orthorhombic W3Al2O12 by r²SCAN+D3(BJ)-ATM => mean atomic volume 15.2 Å3/atom